Simulation summary

Task: estimate the HSE result for a Si vacancy near the interface of pseudomorphic Si0.5Ge0.5 on Si(001) (7.5 Å into the Si from interface 1, at a site bonded to 4 Si) (remark: one site in one model; this method missed its lab check; includes rebonding).
Answer: position of the vertical -1 → -2 level above the top of the valence band of Si0.5Ge0.5 0.73 eV, lattice relaxation energy following the vertical -1 → -2 transition 0.37 eV, position of the vertical -2 → -1 level above the top of the valence band of Si0.5Ge0.5 0.18 eV, lattice relaxation energy following the vertical -2 → -1 transition 0.18 eV and offset ΔQ of the potential energy minima in the configuration coordinate diagram, -1/-2 6.0 amu^½ Å

Q: What does HSE give for O_i near the SiO2/Si0.5Ge0.5(001) interface, Si0.5Ge0.5 strained to Si (0.3 Å deep in the amorphous SiO2 measured from interface #1, number of Si bonds 2 for charge 0 e and 2 for charge -2 e) (remark: one site in one model; one charge is only metastable; its rebonding leaves an atom further out short of a bond; this method missed its lab check; includes rebonding)?
A: The position of the vertical -1 → 0 level above the top of the valence band of Si0.5Ge0.5 is -0.23 eV, the lattice relaxation energy following the vertical -1 → 0 transition is 3.59 eV and the offset ΔQ of the potential energy minima in the configuration coordinate diagram, 0/-1 is 17.0 amu^½ Å.